Simulation summary

Formula  Space group  System  Functional  Result
Ti6Sn2O  Fm-3m  (111) surface, 9.5 Å film  r²SCAN+D3(BJ)  density of states within about 0.2 eV of the Fermi energy 1.270 states/eV per atom
Co3PdNi  R3m  (11-20) surface plane, 6.4 Å thick film  DFT-r2SCAN  density of states within about 0.2 eV of the Fermi energy 0.840 states/eV per atom; spin polarization near the Fermi level -62.90 %; maximum local spin moment 2.087 μB
TiNi2Cu  Pmmn  (100) surface plane, 4.2 Å thick film  DFT-HSE06  density of states within about 0.2 eV of the Fermi energy 0.369 states/eV per atom
Y3RhIn2Al3  P-62m  (10-10) surface, 12.3 Å film  DFT (LDA)  density of states within about 0.2 eV of the Fermi energy 0.817 states/eV per atom